rev-vdW-DF2 run on rutile vanadium dioxide (space group #136) (remark: has imaginary modes; open d shells are described poorly without a U) finished: energy of a Pbca polymorph relative to this structure = 0.020 eV per atom, energy of a P21/c polymorph relative to this structure = 0.000 eV per atom